* FeCoPt$_{4}$Ni$_{2}$ in Pmmm, No. 47, 2 + 2 superlattice: GGA-PBEsol DOS within ~0.4 eV of E$_{F}$ 1.168 states/eV per atom, spin polarization around the Fermi energy -33.78 %, largest local magnetic moment (spin contribution) 2.976 Bohr magnetons